{"compound": "Zn2Hg3Te5", "space_group": "C2, No. 5", "system": "substitutional Cd impurity at the Hg site (site 2 of 2), 1 in 9", "method": "MACE-MPA-0 (machine-learned potential)", "ΔE_sub [eV]": -0.61}